DFT results

According to r²SCAN, Ga₃ZnRh₄La₂ (No. 115) has a La 5d contribution to N(EF) in states per eV per La atom of 0.54, a La 4f contribution to N(EF) in states per eV per La atom of 0.061, a Rh 4d contribution to N(EF) in states per eV per Rh atom of 0.34, a Zn 3d contribution to N(EF) in states per eV per Zn atom of 0.010, a Ga 4s contribution to N(EF) in states per eV per Ga atom of 0.056 and a Ga 4p contribution to N(EF) in states per eV per Ga atom of 0.41.